Simulation summary

HSE06 + spin-orbit coupling gives the interface of InAsSb (Sb fraction 0.8125) with InGaSb (In fraction 0.8125) on InSb(001) (remark: a layer has next to no gap) a conduction band discontinuity ΔEc (positive if higher in In0.8125Ga0.1875Sb) of 0.161 eV, a valence band discontinuity ΔEv (positive if higher in InAs0.1875Sb0.8125) of -0.066 eV, a theoretical bandgap of InAs0.1875Sb0.8125 of -0.130 eV and a theoretical bandgap of In0.8125Ga0.1875Sb of -0.034 eV.
r2SCAN+rVV10 predicts that Fm-3m NbN(100) on P-4m2 InGaP2(112) [zincblende (110)] (remark: this method failed a lab check: work of separation) has an ideal work of separation of 1.28 J/m2.
HSE06 predicts that an AgInSe2(110) (I-42d)/InGaAs2(112) (P-4m2) [zincblende (110)] heterostructure, lattice match 2 (remark: not checked against measurements) has a valence band discontinuity ΔEv (positive if higher in AgInSe2) of -0.58 eV and a conduction band discontinuity ΔEc (positive if higher in AgInSe2) of -0.28 eV.
r2SCAN+rVV10 with HSE06 band edges gives R3m InSe(0001) on P63mc CdS(10-10) a valence band discontinuity ΔEv (positive if higher in InSe) of 0.24 eV and a conduction band discontinuity ΔEc (positive if higher in InSe) of -0.83 eV.
HSE06 + spin-orbit coupling predicts that Zn0.5625Mg0.4375Se/CdS on MgS0.375Se0.625(001) has a conduction band discontinuity ΔEc (positive if higher in CdS) of -0.868 eV, a valence band discontinuity ΔEv (positive if higher in Zn0.5625Mg0.4375Se) of 0.260 eV, a theoretical bandgap of Zn0.5625Mg0.4375Se of 2.711 eV and a theoretical bandgap of CdS of 2.103 eV.
dielectric-dependent PBE0 predicts that an amorphous Ta0.6Nb0.4O2.5/Si3Ge stack (remark: a learned potential made the glass; this method failed its lab check) has a theoretical insulator band gap of 5.430 eV.
r2SCAN+rVV10 predicts that Pbca HfO2(001) on P63mc CdS(11-20) has an ideal work of separation of 0.82 J/m2, a minimum interfacial distance of 2.26 Å and a potential step due to the interface dipole of -0.08 eV.
r2SCAN+rVV10 gives a GaSe/ZnPS3 heterobilayer an Eb of 13.00 meV Å⁻², an interface spacing of 3.577 Å and an interface dipole barrier of 0.028 eV.
r2SCAN+rVV10 gives a NbIr3(111) (Pm-3m)/TmMg(111) (Pm-3m) stack an ideal work of separation of 3.93 J/m2, a minimum interfacial distance of 2.72 Å and a Φ(NbIr3) − Φ(TmMg) of 2.56 eV.
r2SCAN+rVV10 predicts that a Sb2Te(0001) (P-3m1)/CaGe2O5(10-1) (P-1) stack has a minimum interfacial distance of 2.35 Å and a potential step due to the interface dipole of 1.50 eV.
r2SCAN+rVV10 gives a CuGaSe2(103) (I-42d)/CuInS2(103) (I-42d) heterostructure, lattice match 3 (remark: not checked against measurements) a valence band discontinuity ΔEv (positive if higher in CuGaSe2) of 0.15 eV and a conduction band discontinuity ΔEc (positive if higher in CuGaSe2) of 0.37 eV.
r2SCAN+rVV10 predicts that I4/mmm MoSi2(101) on Pmn21 AgCd2GaS4(010) (remark: this method failed a lab check: work of separation) has an ideal work of separation of 1.42 J/m2.
r2SCAN+rVV10 predicts that a LiCl(100) (Fm-3m)/GeS(100) (Pnma) stack has an ideal work of separation of 0.25 J/m2, a minimum interfacial distance of 3.43 Å and a potential step due to the interface dipole of 0.11 eV.
In experiments on the interface of Si with Si0.75Ge0.25, the conduction band offset is 20 meV (Si0.75Ge0.25's edge is the higher, film, SiGe compressively strained on unstrained Si, type II, heavily doped, uncertainty at least 60 meV, X-ray photoelectron spectroscopy). In experiments on the interface of Si0.75Ge0.25 with Si, the valence band offset is 0.13 eV (Si0.75Ge0.25's edge is the higher). HSE06 + spin-orbit coupling predicts that Si0.75Ge0.25/Si on Si0.75Ge0.25(001) has a conduction band discontinuity ΔEc (positive if higher in Si) of -0.202 eV, a valence band discontinuity ΔEv (positive if higher in Si0.75Ge0.25) of 0.143 eV, a theoretical bandgap of Si0.75Ge0.25 of 1.020 eV and a theoretical bandgap of Si of 0.961 eV.
r2SCAN with HSE06 band edges gives crystalline MoNi on an amorphous HfO2 substrate (remark: a learned potential made the glass; doubtful) a Schottky barrier height for holes of 3.768 eV.
r2SCAN+rVV10 with HSE06 band edges predicts that YSb(100) (Fm-3m) on HfSiO4(110) (I41/amd) (remark: this method failed a lab check: a barrier's change between two metals on one substrate) has a Schottky barrier height for electrons of 2.16 eV and a Schottky barrier height for holes of 5.13 eV.
r2SCAN+rVV10 with HSE06 band edges predicts that a GaAs(100) (F-43m)/ZnCr2O4(100) (Fd-3m) heterostructure has a valence band discontinuity ΔEv (positive if higher in GaAs) of 1.67 eV and a conduction band discontinuity ΔEc (positive if higher in GaAs) of -1.28 eV.
r2SCAN+rVV10 with HSE06 band edges gives a SnS2/MoO3 heterobilayer a conduction band discontinuity ΔEc (positive if higher in SnS2) of 1.473 eV.
r2SCAN+rVV10 with HSE06 band edges predicts that a CoSi2(110) contact to ZrSe2 monolayer (remark: this method failed a lab check: a barrier's change between two contacts, against spectra) has a Schottky barrier height for electrons of 0.345 eV and a Schottky barrier height for holes of 0.698 eV.
r2SCAN+rVV10 with HSE06 band edges predicts that a Sc(0001) contact to MoSSe monolayer (Se side down) (remark: this method failed a lab check: a barrier's change between two contacts, against spectra) has a Schottky barrier height for electrons of 0.663 eV and a Schottky barrier height for holes of 1.284 eV.
r2SCAN gives an amorphous Hf0.7Ge0.3O2/GaN stack (remark: a learned potential made the glass) a mass density of the insulator of 7.316 g cm⁻³ and an optical permittivity of the dielectric of 3.675.
r2SCAN+rVV10 with HSE06 band edges predicts that a La2Si2O7(001) (P21/c)/MgF2(101) (P42/mnm) heterostructure has a valence band discontinuity ΔEv (positive if higher in La2Si2O7) of 2.96 eV and a conduction band discontinuity ΔEc (positive if higher in La2Si2O7) of 0.28 eV.
r2SCAN+rVV10 with HSE06 band edges gives monolayer SnSe2 on Cu(111) (remark: this method failed a lab check: a barrier's change between two contacts, against spectra) a Schottky barrier height for electrons of 0.035 eV and a Schottky barrier height for holes of 1.40 eV.
r2SCAN+rVV10 with HSE06 band edges gives Cmc21 SrBi2Ta2O9(100) on Cmc21 Bi2GeO5(100) a valence band discontinuity ΔEv (positive if higher in SrBi2Ta2O9) of -0.08 eV.
r2SCAN+rVV10 with HSE06 band edges predicts that a RbLaSe2(10-14) (R-3m)/BeO(11-20) (P63mc) heterostructure has a valence band discontinuity ΔEv (positive if higher in RbLaSe2) of 3.25 eV and a conduction band discontinuity ΔEc (positive if higher in RbLaSe2) of -3.48 eV.
r2SCAN+rVV10 gives a TaSb2(20-1) (C2/m)/InAs(110) (F-43m) stack a minimum interfacial distance of 2.64 Å and a potential step due to the interface dipole of 0.31 eV.
r2SCAN+rVV10 predicts that a NbIr(101) (P4/mmm)/Al2O3(0001) (R-3c) stack has a minimum interfacial distance of 2.22 Å and a potential step due to the interface dipole of 0.75 eV.
r2SCAN gives a HfSn/SiGe(001) Schottky contact an interface energy of 0.09 J/m2.
r2SCAN gives Al in place of Si at the interface of MoSi2(001) on Si(110) (1.59×10¹⁴ per cm²) (remark: an idealized interface; this method failed its lab check) an n-type SBH modulation by the interfacial dopant, relative to the undoped contact of -0.05 eV.
HSE06 + spin-orbit coupling gives MgS0.9375Te0.0625/GaAs on GaAs(110) (remark: this method failed a lab check: barrier for electrons) a conduction band discontinuity ΔEc (positive if higher in GaAs) of -0.499 eV.
r2SCAN+rVV10 gives a ZrO2(110) (P21/c)/TiN(100) (Fm-3m) stack (remark: this method missed its lab check) a bulk static dielectric constant of the film material along the film normal of 21.6 and an ion-clamped dielectric constant of the film's bulk crystal perpendicular to the film plane of 5.01.
r2SCAN+rVV10 with HSE06 band edges gives ZrRu(110) (Pm-3m) on CaNb2O6(100) (Pbcn) (remark: this method failed a lab check: a barrier's change between two metals on one substrate) a Schottky barrier height for electrons of 1.17 eV and a Schottky barrier height for holes of 4.11 eV.